Formula  Symmetry  Case  Theory  Remark  Result
CF₂O/Pt(111) adsorption system  -  -  rev-vdW-DF2  -  O–C bond distance in the adsorbate 1.18 Å; C–F bond distance in the adsorbate 1.33 Å
lone Ni ad-atom on Rh(110)  -  -  GGA-PBEsol  the same calculation in r2SCAN+rVV10 missed its lab check on barriers; a lower route may have been missed  adatom–surface atom exchange barrier, E_ex 0.985 eV
amorphous In-Zn-O with In:Zn = 1:2  -  O atom (bonded to 1 In and 3 Zn; 2.63 Å from the defect) at an O vacancy (charge 0; the missing O was bonded to 2 In and 2 Zn; nearest metals Zn at 1.5 Å, Zn at 1.6 Å, In at 2.3 Å, In at 2.6 Å and Zn at 2.9 Å)  r²SCAN  such values missed their lab check; a learned potential made the glass  ¹⁷O NMR quadrupolar coupling parameter C_Q 3.08 MHz; asymmetry parameter η of the electric field gradient tensor 0.38
C on O's site with added H near the interface of amorphous HfO2 on amorphous InGa3Zn2O8  -  1.9 Å into the amorphous InGa3Zn2O8 from interface 1  HSE06  one site in one model; one charge is only metastable; the glass itself may hold the carrier; the passivant doesn't stay bonded at the defect; includes a wider rearrangement of the stack; its depth differs with its charge; this method missed its lab check  (+5/-1) charge transition level above the VBM of amorphous InGa₃Zn₂O₈ 3.26 eV
AlN(101̄0) with one F on each top Al and one H on each top N, after 1.1 N per nm² are each replaced by 3 F  -  0.93 nm² surface cell  r²SCAN+rVV10  a rebuilt layer, which a real surface needn't reach  vacuum-level shift ΔE_vac from the unmodified surface, with the slab-interior potential as reference 0.28 eV
gaseous In(CH3CH2O)  -  -  ωB97X-D3(BJ)  -  molecular dipole moment 1.59 D
zinc-blende cadmium(II) telluride  F4̄3m  H in an interstitial position, charge -1, atom: Cd with 1 H at 1.95 Å, 4 Te at 2.84 to 3.33 Å and 1 Cd at 3.35 Å, 2.0 Å from the defect  PBEsol ΔSCF on r²SCAN geometries  such values missed their lab check, which had only other elements  Cd 3d core-electron binding energy shift (ΔCEBE) relative to the pristine lattice -0.58 eV
Ni₂Al₃  P3̄m1  one I atom captured by the Al monovacancy, energetically preferred Al site, I adjacent to 5 Ni and 6 Al, includes forming the vacancy, I2 gas as the iodine source, removed atom going to pure aluminum  r²SCAN+rVV10 on rescaled r²SCAN geometries  not checked against measurements  heat of solution without zero-point correction 3.18 eV; energy of dissolution (r2SCAN ZPVE included) 3.20 eV
gas-phase dissociative ionization e⁻ + NbF5(PMe3) → NbF4(PMe3)⁺ + F + 2 e⁻  -  -  ωB97M-V//ωB97X-D3(BJ)  not checked against measurements  thermodynamic threshold energy at 0 K 12.04 eV
bare cubic TaN(100), distorted  -  Cl atom (in ClMoO2; bonded to Mo) of the adsorbed product of the step MoO2Cl2 → MoO2Cl* + Cl*, coverage 0.65 per nm²  r²SCAN+rVV10  the thin slab distorts; the surface is metastable, as it has a lower form; the program warned about the relaxation's electronic state; the product may have lower forms  d_Cl-Mo 2.27 Å; z − z(top heavy atom of the adsorbate-free surface) 3.5 Å
OH-terminated m-ZrO₂(1̄11) (4.5 bridging OH nm⁻²)  -  I atom (bonded to Zr of the surface; accepting 2 H bonds from O) of reacted HI (split into I (on Zr) and H (on O)), surface coverage 0.75 nm⁻²  r²SCAN+rVV10  other products may be lower  I–Zr bond length to the surface 3.06 Å; min. accepted H-bond length (H···A, donor O) 2.50 Å; z − z(top heavy atom of the adsorbate-free surface) 1.3 Å
a-HfO₂ with OH coverage of 6.7 nm⁻²  -  surface O atom (bonded to 2 Hf, and to S of the adsorbate; accepting an H bond from O; 2.1 Å below the adsorbate-free surface's top heavy atom) beside adsorbed atomic S, surface coverage 0.84 nm⁻²  r²SCAN on r²SCAN+rVV10 geometries  one small patch, and a learned potential made the glass; a bond of the surface opens  Bader charge on O in the ground state -1.12 e; Bader charge of O with the core hole (hole charge included) -0.71 e
HfZrO4  Pc  Al on Zr's site next to W on Hf's site, polar orthorhombic phase, Hf and Zr in alternate (001) planes, charge 0, spin 1/2, about C1 symmetry, nucleus: Hf with 7 O at 2.03 to 2.35 Å, 3.51 Å from the atom with the most spin  PBEsol on HSE06 geometries  hardly checked against measurements for such a metal; the isotropic part lacks core polarization  A_iso(¹⁷⁷Hf) 18.9 MHz; ¹⁷⁷Hf anisotropic hyperfine parameter b (A∥ = a + 2b) 0.84 MHz
Mo(OH)Cl₄ + H₂O → Mo(OH)₂Cl₃ + HCl (gas-phase protonolysis)  -  -  transition-state theory with Eckart tunneling on ωB97M-V//ωB97X-D3(BJ)  this method missed its lab check on rates  decadic logarithm of the reaction rate constant in cm³ per molecule per second at 100 °C in the high-pressure limit -15.1; decadic logarithm of the reaction rate constant in cm³ per molecule per second at 200 °C in the high-pressure limit -14.9; decadic logarithm of the reaction rate constant in cm³ per molecule per second at 300 °C in the high-pressure limit -14.7; decadic logarithm of the reaction rate constant in cm³ per molecule per second at 400 °C in the high-pressure limit -14.5
amorphous SiO₂ functionalized with 2.1 trimethylsilyloxy and 2.1 OH groups per nm²  -  one impact of a neutral 50 eV Ar atom, projectile launched perpendicular to the surface, aimed to miss hydrogen at height 1.5 Å by 1.65 Å and oxygen at depth 1.2 Å by 0.92 Å, 0 K substrate, negative depths lie above the highest host atom  r²SCAN molecular dynamics  one trajectory, not a mean; a learned potential made the glass  projectile–nearest-atom separation at 26.2 fs 1.72 Å; projectile–nearest-atom separation at 29.8 fs 1.58 Å; projectile–nearest-atom separation at 73.1 fs 2.19 Å; projectile–nearest-atom separation at 162.6 fs 2.70 Å; projectile–nearest-atom separation at 278.9 fs 3.21 Å; projectile–nearest-atom separation at 393.7 fs 3.35 Å
amorphous Ga-Zn oxide (Ga:Zn = 1:2)  -  Zn atom (bonded to 4 O; 3.79 Å from the defect) at an O vacancy holding two H (charge +2; as one H on metal and a hydroxyl; the missing O was bonded to 2 Ga and 1 Zn; nearest metals Ga at 1.9 Å, Ga at 1.9 Å, Ga at 2.9 Å, Zn at 3.0 Å and Zn at 3.3 Å)  r²SCAN  not checked against measurements; a learned potential made the glass; without the cell's charged background, about 0.2 eV higher per unit of positive charge; with the core hole its sign may differ  initial-state chemical shift of the Zn 1s binding energy from its mean in the defect-free film -0.10 eV; defect-induced initial-state shift in the Zn 1s binding energy of the same atom 0.09 eV
W/o-Hf₀.₅Zr₀.₅O₂/W stack in short circuit ((001)-oriented Pca2_1 film, (110)-oriented metal)  -  8 cation planes thick, ordered alloy, bcc W strained to fit the film, abrupt single-domain model, polarization counted from cubic fluorite, with Hf in place of all the outermost cations at its top interface  TASK on r²SCAN+rVV10 geometries  not checked against measurements; such voltages were far off in lab checks, mostly with the wrong sign  built-in potential difference at zero D field (electron SBH, top minus bottom) -0.05 V
3C-SiC  F-43m  Cu on Si's site, 3C polytype, charge 0, spin 3/2, about Td symmetry, nucleus: Cu with 4 C at 2.01 Å, part of the defect and with the most spin  DD-PBE0 on HSE06 geometries  not checked against measurements  nuclear quadrupole coupling constant e²qQ/h of ⁶³Cu 0.00 MHz
an O vacancy near the interface of nitrided SiO2 on Si0.75Ge0.25(110) strained to Si  -  3.4 Å into the amorphous SiO2 from interface 1, at a site bonded to 2 Si  HISS  one site in one model; one charge is only metastable; the same calculation in HSE06 missed its lab check  E(+2/+1) − E_V, with E_V of Si₀.₇₅Ge₀.₂₅ -0.06 eV; E(+2/0) − E_V, with E_V of Si₀.₇₅Ge₀.₂₅ -0.81 eV; E(+1/0) − E_V, with E_V of Si₀.₇₅Ge₀.₂₅ -1.56 eV
gas-phase dissociation Hf(NMe2)3(OAc)⁺ → Hf(NMe2)2(OAc) + NMe2⁺ (rearranged)  -  -  ωB97M-V//ωB97X-D3(BJ)  not checked against measurements  ΔE of dissociation at 0 K 3.15 eV
wurtzite Al₀.₆₇Sc₀.₃₃N(0001) thin-film capacitor with its top and bottom Pt(111) electrodes shorted together  -  8 cation planes thick, ordered alloy with zigzag chains of the rarer cation, fcc Pt strained to fit the film, abrupt single-domain model, with 1 N removed and 1 O added for each outermost cation at its top interface, at the bottom electrode  LDA on r²SCAN+rVV10 geometries  the same calculation in r2SCAN+rVV10 missed its lab check; a band edge is near the Fermi level in r2SCAN+rVV10, so carriers may spill into the film; includes any change in the interface's bonding  electron barrier with polarization pointing away from the electrode minus that with it pointing toward the electrode -0.57 eV
the gas-phase insertion BBr3 + GeH2 → BBr2GeH2Br  -  -  ωB97M-V//ωB97X-D3(BJ)  -  H(products) − H(reactants) at 298 K -162.3 kJ mol⁻¹; Gibbs free energy of the products relative to the reactants at 100 °C and 1 bar -107.8 kJ mol⁻¹; Gibbs free energy of the products relative to the reactants at 200 °C and 1 bar -92.4 kJ mol⁻¹; Gibbs free energy of the products relative to the reactants at 300 °C and 1 bar -77.1 kJ mol⁻¹; Gibbs free energy of the products relative to the reactants at 400 °C and 1 bar -61.8 kJ mol⁻¹
CH₃CH₂OH adsorbed on Ru(0001) with an O precoverage of 9.8 nm⁻²  -  surface cell area 1.02 nm²  RPBE//rev-vdW-DF2  the same calculation in rev-vdW-DF2 missed its lab check on clean surfaces  adsorption energy E_ads (negative = bound) -0.22 eV; E_ads − E_ads(clean surface), positive if weaker -0.19 eV
amorphous phase of In-Ga-Zn-O with 5:1:3 cation stoichiometry  -  Zn atom (bonded to 4 O; to 5 O without the defect; 2.36 Å from the defect) at an O vacancy holding one H (charge +1; as H on metal; the missing O was bonded to 2 In and 2 Zn; nearest metals In at 1.9 Å, Zn at 2.0 Å, Zn at 2.4 Å, In at 2.6 Å and Ga at 3.5 Å)  r²SCAN  such values missed their lab check; a learned potential made the glass  nuclear quadrupole coupling constant C_Q of ⁶⁷Zn -18.9 MHz; asymmetry parameter η of the electric field gradient tensor 0.68
wurtzite Al₀.₆₇Sc₀.₃₃N(0001) thin-film capacitor with its top and bottom W(110) electrodes shorted together  -  8 cation planes thick, ordered alloy with zigzag chains of the rarer cation, bcc W strained to fit the film, abrupt single-domain model, with 1 N added for each outermost cation at its top interface, polarized away from the top interface  r²SCAN+rVV10  not checked against measurements  bulk ⟨Δz⟩ (mean out-of-plane polar cation–anion offset) 0.50 Å
2×1-reconstructed silicon (001) surface passivated with hydrogen  -  reaction GeCl4(g) + H* → GeCl3* + HCl(g) (exchange with a surface group; the two bonds swap partners) at a surface Ge atom next to Si, 2.36 nm² supercell  rev-vdW-DF2//r²SCAN+rVV10  not checked against measurements  adsorption energy E_ads of the reactant (negative = exothermic) -0.34 eV; overall reaction energy ΔE (isolated reactants → isolated products) -0.54 eV
Be on Ta's site in amorphous Ta4N  -  mean over sites  PBEsol on r²SCAN geometries  not checked against measurements; a learned potential made the glass; some hops differ from the host atom's; sites were chosen for an easy hop of the host's atom  dopant–vacancy pair binding energy, adjacent Ta vacancy, positive if attractive -0.21 eV; relative activation energy for vacancy hopping vs Ta (barrier difference less binding) 0.13 eV
corundum (aluminum(III) oxide)  -  Hf–O defect pair (Hf(Al)–Oᵢ), charge +2, spin 1/2, about C1 symmetry, nucleus: O with 4 Al at 1.89 to 1.95 Å, 2.27 Å from the atom with the most spin  PBEsol on HSE06 geometries  -  isotropic hyperfine interaction with the oxygen-17 nucleus -5.91 MHz; A_dip(¹⁷O) (A∥ = A_iso + 2A_dip) -10.1 MHz; ¹⁷O NQCC -2.27 MHz; ∫(ρ↑ − ρ↓) dV over the atom's Voronoi cell 0.059 electrons
O₃/GaN(101̄0) with Ga–F capping on every top Ga and N–H capping on every top N  -  adsorbed without dissociation, 1.01/nm²  ωB97M-V//r²SCAN+rVV10  not checked against measurements  adsorption energy (negative if bound) -0.42 eV
Si(111) surface with every top-layer atom capped by a single H  -  one impact of a neutral 25 eV Ar atom, normal-incidence trajectory, lateral offset 1.72 Å from H (1.5 Å above top) and 1.72 Å from Si (at top), T = 0 K, evaluated when the force on the projectile is greatest  PBEsol on r²SCAN geometries  not checked against measurements; one trajectory, not a mean  E_pot − E_pot(slab at rest, projectile at ∞) 15.26 eV
NiSi₂ (nickel disilicide)  Fm3̄m  W dopant on a Ni site  RPBE on r²SCAN geometries  not checked against measurements  defect formation energy of dissolved W, chemical potentials fixed by bulk W and bulk Ni 2.10 eV
anatase TiO₂(101) fluorinated to 10.3 F per nm²  -  reaction Ti* + F* + HCOOH(g) → Ti(HCOO)* + HF(g) at a top Ti atom (originally bonded to 4 O and 2 F), 1.16 nm² surface cell  HSE06-D3(BJ)//r²SCAN+rVV10  not checked against measurements  ligand-uptake reaction energy 0.40 eV